zinc-blende BP (space group F4̄3m, No. 216), tungsten at the boron position, zero net charge, N↑ − N↓ = 1
functional: r²SCAN
remark: rough, as its electronic state depends on the k-points
distance from W to P (the 4 nearest P): 2.24 Å